hydroxylated monoclinic HfO2(-111) with 2.3×10¹⁴ cm⁻² terminal and 2.3×10¹⁴ cm⁻² bridging OH groups, reaction O-H* + Zr(NMe2)4 → O-Zr(NMe2)3* + HNMe2 (first ligand exchange), 1.31 nm² cell
functional: r2SCAN+rVV10
H-N distance at the transition state (a bond that the reaction forms): 1.41 Å
Zr-O distance at the transition state (a bond that the reaction forms): 2.15 Å
O-H distance at the transition state (a bond that the reaction breaks): 1.14 Å
Zr-N distance at the transition state (a bond that the reaction breaks): 2.32 Å
lower bound on the transition state's imaginary frequency: 467 cm-1

amorphous indium gallium oxide with an atomic In:Ga ratio of 1:1, O atom (bonded to 2 In and 1 Ga at 1.83 to 2.21 Å), defect-free, quenched sample 3
functional: LAK on r2SCAN geometries
remark: such values missed their lab check; a learned potential made the glass
quadrupole coupling C_Q of ¹⁷O: 4.19 MHz

ZnCl on Ru(0001)
functional: rev-vdW-DF2
remark: some starts fell apart, so it may be short-lived
shortest bond from adsorbate Zn to surface Ru: 2.67 Å
Zn-Cl bond length within the adsorbate: 2.12 Å

gaseous MoOCl4, name: tetrachlorooxomolybdenum
functional: binary-encounter-Bethe (BEB) theory on Hartree-Fock orbitals with an ωB97M-V threshold
remark: not checked against measurements; Hartree-Fock's electronic state may differ from DFT's
electron-impact ionization rate coefficient (Maxwellian electrons, kT = 2 eV): 1.8e-16 m³/s
electron-impact ionization rate coefficient (Maxwellian electrons, kT = 3 eV): 2e-15 m³/s
electron-impact ionization rate coefficient (Maxwellian electrons, kT = 5 eV): 1.7e-14 m³/s
electron-impact ionization rate coefficient (Maxwellian electrons, kT = 10 eV): 1e-13 m³/s

bilayer of α-In2Se3-type Ga2S3 (fourfold side down) sliding from AbBcA BcCaB to AbBcA CaAbC stacking, sites lettered from the bottom, anions in capitals
functional: LDA
remark: not checked against measurements
lattice constant (fixed at the lone layer's): 3.554 Å
change in the electrostatic potential step (vacuum above minus below): -31.5 mV
switchable 2D polarization (half the magnitude of the change in the vertical dipole per area): 0.140 pC/m
peak interlayer shear stress (out of AbBcA BcCaB stacking): 368 MPa

gaseous MgI(OH), name: hydroxoiodomagnesium
functional: ωB97X-D3(BJ)
Hirshfeld charge on the Mg atom: 0.68 e
Hirshfeld charge on the I atom: -0.29 e
Hirshfeld charge on the hydroxo ligand: -0.38 e

F_i in a-InGaZnO4 (quench rate 3 K/ps), at a site where it rests at charge -1 as a fluoride ion, with F bonded to Ga at 1.94 Å, In at 2.17 Å, Fermi level at the conduction band minimum, against ½F2
functional: DD-PBE0
remark: a learned potential made the glass; not checked against measurements; one site in one model; includes a lasting rearrangement of the glass
formation energy (charge -1): -3.53 eV

monoclinic zirconium(IV) oxide, vacancy on the O sublattice paired with a Cl dopant on an O site, in the lowest form on its migration path
functional: PBEsol
remark: a rival form or path lies close; not checked against measurements
lowest principal value of the elastic dipole (positive if it expands the crystal) (charge +3, Fermi level at the valence band top): 5.0 eV
middle principal value of the elastic dipole (positive if it expands the crystal) (charge +3, Fermi level at the valence band top): 10.1 eV
highest principal value of the elastic dipole (positive if it expands the crystal) (charge +3, Fermi level at the valence band top): 16.3 eV

amorphous indium gallium oxide with an atomic In:Ga ratio of 1:2, O atom (neighbours Ga at 1.82 Å (which has 4 O), Ga at 1.98 Å (5 O), In at 2.11 Å (5 O); 2.43 Å from the defect) at an O vacancy (charge +1; the missing O was bonded to 1 In and 2 Ga; nearest metals Ga at 1.8 Å, Ga at 2.0 Å, In at 2.3 Å, In at 3.3 Å and Ga at 3.5 Å)
functional: HSE06 on r2SCAN geometries
remark: not checked against measurements; a learned potential made the glass; it may ionize in a larger cell; this form is never the stable one in HSE06
isotropic ¹⁷O hyperfine coupling: -81.5 MHz
principal ¹⁷O hyperfine value (smallest in size): -72.3 MHz
principal ¹⁷O hyperfine value (middle in size): -73.6 MHz
principal ¹⁷O hyperfine value (largest in size): -98.4 MHz

rutile TiO2 with 1 Al for Ti and 1 interstitial H in 8 formula units, lowest arrangement found, (110) film clamped to the lattice of SnO2, space group P1, the ideal rutile cell's axes a ≤ b
functional: PBEsol
remark: the same calculation in PBEsol on the r2SCAN+rVV10 structure missed its lab check
optical permittivity along a: 6.07
optical permittivity along b: 5.90
optical permittivity along c: 6.26

amorphous indium zinc oxide with an atomic In:Zn ratio of 2:1, O vacancy holding one H (charge 0; with one electron trapped on metals)
functional: HSE06 on r2SCAN geometries
remark: not checked against measurements; a learned potential made the glass; such forms are almost never the stable ones; most sites may ionize in a larger cell; some sites aren't minima in HSE06
standard deviation of the whole ESR pattern from In, Ga and H hyperfine splittings (mean over 4 sites): 346.4 mT
standard deviation of the whole ESR pattern from In, Ga and H hyperfine splittings (lowest of 4 sites): 265.5 mT
standard deviation of the whole ESR pattern from In, Ga and H hyperfine splittings (highest of 4 sites): 482.5 mT
scatter (1σ) of the standard deviation of the whole ESR pattern from In, Ga and H hyperfine splittings (over 4 sites): 99.7 mT

bare RuAl(110), C atom (in C12H13Ru; bonded to 2 H and 2 C; one of 2 alike) of reacted (benzene)(1,3-cyclohexadiene)ruthenium (split into C12H13Ru (on Al and Ru) and H (on Ru)), coverage 1.00 per nm²
functional: r2SCAN+rVV10
remark: other products may be lower
shortest bond length C-H: 1.09 Å
longest bond length C-H: 1.10 Å
shortest bond length C-C: 1.51 Å
longest bond length C-C: 1.53 Å
height above the adsorbate-free surface's top heavy atom: 4.7 Å

an adlayer of NH on Si-terminated C49-TiSi2(021) (axes a < c < b), 1.36 nm² cell
functional: rev-vdW-DF2
remark: not checked against measurements; the surface itself rearranges; lies above a mixture of thinner and denser layers in rev-vdW-DF2
mean formation energy per adsorbate (9.6 per nm², against NH3(g) and H2(g)): -0.55 eV
mean formation energy per adsorbate (11.1 per nm², against NH3(g) and H2(g)): -0.49 eV

tetragonal (P42/nmc) Hf0.5Zr0.5O2 co-doped with 3.12 at.% In and 3.12 at.% Ta (cation basis), stress-free, one quasi-random Hf15Zr15InTaO64 cell
functional: r2SCAN+rVV10
remark: not checked against measurements; the cell is held, and may deform if free
mean optical permittivity: 4.94

5-layer stack of WS2 in AbA BcB AbA BcB CbC stacking, sites lettered from the bottom, anions in capitals
functional: HSE06 on r2SCAN+rVV10 geometries
remark: not checked against measurements
conduction band minimum relative to the vacuum above (at K): -3.853 eV
share of the conduction band minimum on layer 1 from the bottom: 0.00 %
share of the conduction band minimum on layer 2 from the bottom: 0.00 %
share of the conduction band minimum on layer 3 from the bottom: 100 %
share of the conduction band minimum on layer 4 from the bottom: 0.00 %
share of the conduction band minimum on layer 5 from the bottom: 0.00 %

neutral Ge–Sn bond hydrolysis in GeH2(OH)–SnH3 (GeSn cluster model) in water, 3 further explicit waters, in pure water, direct path with no adduct
functional: ωB97M-V/SMD//B3LYP-D4
remark: this method missed its lab check
gas-phase electronic part of the Gibbs energy barrier at 25 °C: 181.1 kJ/mol
continuum solvation part of the Gibbs energy barrier at 25 °C: -96.7 kJ/mol
zero-point part of the Gibbs energy barrier at 25 °C: -2.8 kJ/mol
thermal enthalpy part of the Gibbs energy barrier at 25 °C: 0.6 kJ/mol
entropic (-TΔS) part of the Gibbs energy barrier at 25 °C: 38.0 kJ/mol

H adsorbed on clean Cu(100), coverage 23.7 nm⁻², reaction 1/2 H2(g) → H(surface), 1.01 nm² cell
functional: RPBE//r2SCAN+rVV10
remark: r2SCAN+rVV10 missed its lab check; a rebuilt layer, which a real surface needn't reach
mean reaction energy (from zero up to this coverage): 0.17 eV
mean reaction energy (from 15.8 per nm² up to this coverage): 0.38 eV

epitaxial Pb strained to the in-plane lattice of Mg(0001)
functional: r2SCAN+rVV10
biaxial misfit strain (positive if stretched) (against its own fcc (111)): -9.3 %

Ni (nickel), B interstitial, in the lowest form on its migration path
functional: PBEsol
remark: the same calculation in RPBE missed its lab check
isotropic principal value of the elastic dipole (positive if it expands the crystal): 11.7 eV

POF3 on Ir(111)
functional: r2SCAN+rVV10//rev-vdW-DF2
remark: the same calculation in rev-vdW-DF2 missed its lab check on binding energies
harmonic free energy of adsorption at 10 Pa (200 °C): 0.64 eV
harmonic free energy of adsorption at 10 Pa (300 °C): 0.90 eV
harmonic free energy of adsorption at 10 Pa (400 °C): 1.16 eV

Si (elemental silicon), substitutional Ni dopant, charge -2, spin 1, about C3v symmetry, nucleus: Si with 1 Ni at 2.26 Å and 3 Si at 2.33 to 2.34 Å, 2.26 Å from the atom with the most spin
functional: HSE06
remark: rough, as it's sensitive to the k-mesh; the isotropic part lacks core polarization
isotropic ²⁹Si hyperfine coupling a: 15.7 MHz
axial ²⁹Si hyperfine coupling b (A∥ = a + 2b): -0.41 MHz

amorphous indium zinc oxide with an atomic In:Zn ratio of 1:1, O atom (bonded to 4 In; 2.57 Å from the defect) at an O vacancy holding two H (charge 0; as two H on metals; the missing O was bonded to 4 In; nearest metals In at 2.1 Å, In at 2.1 Å, In at 2.3 Å, In at 2.5 Å and In at 3.5 Å)
functional: r2SCAN
remark: such values missed their lab check; a learned potential made the glass; includes a lasting rearrangement of the glass
quadrupole coupling C_Q of ¹⁷O: 1.46 MHz
field-gradient asymmetry η: 0.42

reaction Cu(P(CH3)3)(Cp)* → Cu(P(CH3)3)* + (Cp)* on Al-terminated θ-CuAl2(001)
functional: harmonic transition-state theory on r2SCAN+rVV10//rev-vdW-DF2
remark: the same calculation in rev-vdW-DF2 missed its lab check on barriers; the saddle has no imaginary mode on a rigid slab
log10 of the forward rate constant in s⁻¹ (200 °C): 11.9
log10 of the forward rate constant in s⁻¹ (300 °C): 12.0
log10 of the forward rate constant in s⁻¹ (400 °C): 12.0
log10 of the backward rate constant in s⁻¹ (300 °C, per site at unit coverages): 3.5
log10 of the reaction probability per collision from the gas (300 °C): 0.0

pristine W(110), ordered monolayer of the phosphonic acid C4H11O3P (R-PO(OH)2 → RPO3* + H2, R = butyl), 4.04 molecules per nm², 2 per cell
functional: rev-vdW-DF2
remark: this kind of calculation missed its lab check
monolayer thickness (from the uncoated surface's top atom to the molecules', not counting H): 7.2 Å

Co(0001) with a single adatom, reaction Co* + 2 Hacac(g) → Co(acac)2(g) + H2(g) at the added Co atom (originally bonded to 3 Co), 1.31 nm² cell
functional: r2SCAN+rVV10
remark: not checked against measurements; another spin state is close in energy
overall reaction energy per atom removed: -0.52 eV

the gas-phase ion-pair formation e⁻ + MoCl2(PMe3)2 → MoCl(PMe3)2⁺ + Cl⁻ + e⁻
functional: r2SCAN-D4//ωB97X-D3(BJ)
remark: not checked against measurements; a ground state's spin is unsure
thermochemical threshold energy at 0 K: 6.12 eV

α-cristobalite SiO2(101) with 4.9 single silanols per nm², etch step (*O)3Si(NH2) + H2O(g) → (*O)3Si(OH) + NH3(g) (H2O replacing NH2), 1.63 nm² cell
functional: HSE06-D3(BJ)//r2SCAN+rVV10 with a CCSD(T) cluster correction
remark: not checked against measurements
adsorption energy before reaction (negative if bound): -0.68 eV
reaction energy (from the separated reactants to the separated products): -0.31 eV
reaction energy (from the separated reactants to the adsorbed products, before desorption): -0.55 eV
desorption energy of the gaseous product: 0.24 eV

slab of Ge(111) whose top-layer atoms are each capped with one H, etch step (*Ge)SiHF2 + HF(g) → *GeH + SiHF3(g) (HF breaking the last Si-Ge back bond), 1.25 nm² cell
functional: transition-state theory on HSE06-D3(BJ)//r2SCAN+rVV10 with a ωB97M-V cluster correction
remark: r2SCAN+rVV10 missed its lab check on barriers
log10 of the rate of crossing the barrier in s⁻¹ (from the gas at 1 Torr, per free site, 25 °C): -18.1
log10 of the rate of crossing the barrier in s⁻¹ (from the gas at 1 Torr, per free site, 250 °C): -9.2
log10 of the rate of crossing the barrier in s⁻¹ (from the gas at 1 Torr, per free site, 600 °C): -4.4
log10 of the rate constant of crossing the barrier in s⁻¹ (from the adsorbed state, 25 °C): -11.7
log10 of the rate constant of crossing the barrier in s⁻¹ (from the adsorbed state, 250 °C): -1.7

hydroxylated (0001) surface of α-Al2O3 with a bridging OH density of 15.3 nm⁻², surface Al atom (bonded to 5 O, and to F of the adsorbate; 0.9 Å below the adsorbate-free surface's top heavy atom) beside reacted PF5 (split into F4HOP (with OH from the slab, with no bond to the surface) and F (on Al)), coverage 0.73 per nm²
functional: r2SCAN ΔSCF on r2SCAN+rVV10 geometries
remark: its lab check passed, but had no case like this; its calibration, in a metal, may not carry over; other products may be lower
core-level Al 2p3/2 binding energy (from the vacuum level of the adsorbate-free surface, calibrated to one measured line): 77.67 eV

amorphous indium gallium zinc oxide with an atomic ratio of In:Ga:Zn = 2:1:1, Ga atom (bonded to 5 O at 1.88 to 2.19 Å), defect-free, quenched sample 5
functional: r2SCAN
remark: such values missed their lab check; a learned potential made the glass
quadrupole coupling C_Q of ⁷¹Ga: 10.5 MHz
field-gradient asymmetry η: 0.48

a-Ta2O5 (4.7 OH/nm²), reaction HfCpCl3 → Hf(C5H5)Cl2* + Cl* (HfCpCl3 = trichloro(cyclopentadienyl)hafnium), 1.27 nm² cell, gas at 10 Pa
functional: transition-state theory on r2SCAN+rVV10
remark: this method missed its lab check on sticking probabilities; includes a surface proton's move; one patch of a glass that a learned potential made; the saddle may be that of another motion; the slab has a lower form
log10 of the prefactor of the reaction from the adsorbed state in s⁻¹ (250 °C): 12.4
log10 of the rate constant of the reaction from the adsorbed state in s⁻¹ (250 °C): 2.9

amorphous SiBCN with 8 at.% H (Si28B24N54C8H10 model), reaction B-C + H2 → B-H + H-C of one molecule with one B-C bond, at one 1.55 Å bond picked as typical, with the attacked B bonded to 2 N and 1 C, and the leaving C to 2 B and 2 Si at angles of 99°, 111° and 118° to the bond
functional: r2SCAN+rVV10
remark: the glass is a bond-switching model; other bonds change too; this glass's gap and easiest reactions may be those of defects
zero-point correction to the transition-state energy (relative to the free gas and the empty glass): 0.16 eV